Simulation summary

A Ga_P center in cubic GaP (charge 0, spin 1, about C3v symmetry, nucleus: P with 4 Ga at 2.36 to 2.37 Å, 3.86 Å from the atom with the most spin, mean of 6 alike) was studied in r²SCAN on HSE06 geometries (remark: the ground state is unsure; the isotropic part lacks core polarization), where its isotropic ³¹P hyperfine coupling a equals 40.9 MHz and its axial ³¹P hyperfine coupling b (A∥ = a + 2b) equals 11.8 MHz.